r²SCAN+U predicts that triclinic Sr2TiTaO6 (#2) has a hole mass (at 7° from the normal to the ac plane) of 1.9 m_e, a hole mass (at 9° from [10−1]) of 2.4 m_e and a hole mass (at 5° from [101]) of 31 m_e.
r²SCAN+U predicts that monoclinic CaLaTi2O6 (#7) has a hole mass (at 14° from c) of 1.5 m_e, a hole mass (at 14° from the normal to the bc plane) of 3.8 m_e and a hole mass (along b) of 5.2 m_e.
r²SCAN+rVV10 predicts that triclinic C10H18Cl4CuN4 (#2) has a hole mass (at 10° from the normal to the ac plane) of 47 m_e.
r²SCAN+rVV10 gives β-KBiSe2 a hole mass (in the ab plane) of 1.0 m_e and a hole mass (along c) of 14 m_e.
r²SCAN+U predicts that rhombohedral Ce4MoO10 (#166) has a hole mass (in the ab plane) of 3.4 m_e.
r²SCAN gives Rb3Sr2SbO6 (C2/m) a hole mass (at 3° from a) of 3.1 m_e, a hole mass (along b) of 4.5 m_e and a hole mass (at 3° from the normal to the ab plane) of 7.9 m_e.
r²SCAN+rVV10 gives monoclinic C6H4CdN6O8Pb2 (#15) a hole mass (at 16° from c) of 1.8 m_e, a hole mass (along b) of 1.8 m_e and a hole mass (at 16° from the normal to the bc plane) of 7.1 m_e.
r²SCAN+rVV10 predicts that Sr4CaTe5 (I4/mmm) has a hole mass (in the ab plane) of 0.64 m_e and a hole mass (along c) of 0.74 m_e.
r²SCAN+rVV10 predicts that Fr2NbIBr5 (I4mm) has a hole mass (in the ab plane) of 2.0 m_e and a hole mass (along c) of 1.8 m_e.
r²SCAN+rVV10 gives orthorhombic Cs2ScGaS4 (#70) a hole mass (along a) of 1.1 m_e, a hole mass (along b) of 1.9 m_e and a hole mass (along c) of 25 m_e.
r²SCAN gives PrCuS2 (P21/c) a hole mass (at 8° from [101]) of 0.36 m_e, a hole mass (at 11° from [10−1]) of 1.2 m_e and a hole mass (along b) of 1.7 m_e.
r²SCAN+rVV10 predicts that RbAcS2 (R-3m) has a hole mass (in the ab plane) of 2.0 m_e and a hole mass (along c) of 5.0 m_e.
r²SCAN+rVV10 gives monoclinic Cs4AgAuAs2 (#12) a hole mass (along b) of 0.87 m_e, a hole mass (at 14° from the normal to the ab plane) of 2.0 m_e and a hole mass (at 14° from a) of 3.2 m_e.
r²SCAN+rVV10 predicts that Rb2LiVS4 (Fddd) has a hole mass (along a) of 1.2 m_e and a hole mass (along b) of 1.6 m_e.
r²SCAN+rVV10 predicts that monoclinic NbTeI3 (#13) has a hole mass (at 22° from a) of 0.77 m_e, a hole mass (along [101]) of 1.5 m_e and a hole mass (along b) of 4.7 m_e.
r²SCAN gives Ag2HfF6 (P-62m) a hole mass (in the ab plane) of 8.9 m_e and a hole mass (along c) of 47 m_e.
r²SCAN+rVV10 predicts that triclinic C14H30CuN8O2S2 (#2) has a hole mass (at 4° from b) of 2.0 m_e, a hole mass (at 16° from [10−1]) of 18 m_e and a hole mass (at 24° from [111]) of 36 m_e.
r²SCAN gives wurtz-stannite AgCd2GaS4 a hole mass (along b) of 0.60 m_e, a hole mass (along c) of 2.1 m_e and a hole mass (along a) of 2.2 m_e.
r²SCAN+rVV10 predicts that Rb3PbGe2Cl9 (P-3m1) has a hole mass (in the ab plane) of 0.13 m_e and a hole mass (along c) of 0.12 m_e.
r²SCAN+rVV10 predicts that C10H8O3 (P-1) has a hole mass (at 19° from the normal to the bc plane) of 4.0 m_e, a hole mass (at 12° from the normal to the ab plane) of 8.5 m_e and a hole mass (at 15° from b) of 16 m_e.
r²SCAN+rVV10 gives triclinic N2O4 (#2) a hole mass (at 25° from the normal to the ab plane) of 0.58 m_e, a hole mass (at 21° from a) of 6.2 m_e and a hole mass (at 2° from the normal to the ac plane) of 36 m_e.
r²SCAN+U gives Co2FeGeO6 (R3) a hole mass (in the ab plane) of 8.7 m_e and a hole mass (along c) of 4.8 m_e.
r²SCAN+rVV10 gives rhombohedral Rb4SmTm3Se8 (#166) a hole mass (in the ab plane) of 0.50 m_e and a hole mass (along c) of 3.5 m_e.
r²SCAN predicts that trigonal InGeTaO6 (#163) has a hole mass (in the ab plane) of 6.9 m_e and a hole mass (along c) of 1.7 m_e.
r²SCAN+rVV10 gives C18H12CrN3O2 (P-1) a hole mass (at 11° from [11−1]) of 1.8 m_e, a hole mass (at 16° from [1−10]) of 2.6 m_e and a hole mass (at 12° from [111]) of 17 m_e.
r²SCAN+rVV10 predicts that monoclinic NaInGeS3 (#11) has a hole mass (along b) of 0.33 m_e, a hole mass (at 14° from [10−1]) of 7.6 m_e and a hole mass (at 13° from [101]) of 13 m_e.
r²SCAN predicts that monoclinic CaCd2TeO6 (#14) has a hole mass (at 9° from a) of 6.4 m_e, a hole mass (along b) of 8.1 m_e and a hole mass (at 9° from the normal to the ab plane) of 10 m_e.
r²SCAN predicts that tetragonal LaTaO4 (#88) has a hole mass (in the ab plane) of 2.7 m_e and a hole mass (along c) of 7.4 m_e.
r²SCAN+rVV10 predicts that monoclinic Cs2KNbBr6 (#12) has a hole mass (along b) of 3.2 m_e, a hole mass (at 14° from the normal to the ab plane) of 3.8 m_e and a hole mass (at 14° from a) of 8.2 m_e.
r²SCAN+U gives trigonal RaCaFe4O8 (#162) a hole mass (in the ab plane) of 5.0 m_e and a hole mass (along c) of 3.5 m_e.
r²SCAN+rVV10 gives monoclinic C5H12N2O (#15) a hole mass (at 15° from [10−1]) of 1.7 m_e, a hole mass (along b) of 7.5 m_e and a hole mass (at 12° from [101]) of 10 m_e.
r²SCAN predicts that Y3BiO7 (Cmcm) has a hole mass (along a) of 0.87 m_e, a hole mass (along b) of 3.6 m_e and a hole mass (along c) of 4.1 m_e.